Calculated properties

Calculations on antimony at the selenium position in ZrSSe (P-6m2) (on 1 of 8 sublattice sites) with PBE+D3(BJ) yield a cell length a of 3.578 Å, a cell parameter along the c axis of 12.17 Å, an average nearest-neighbor distance at the 3-coordinate dopant site of 2.997 Å and a change in cell volume per atom of -1.782 %.
Calculations on C (Fd-3m) with HSE06@PBE yield a computed maximum bandgap in the neighbourhood of the Fermi energy of 5.305 eV and a computed ε(lowest unoccupied) − ε(highest occupied) of 5.305 eV. When it is measured, the band gap is 5.5 eV (diamond, 300 K).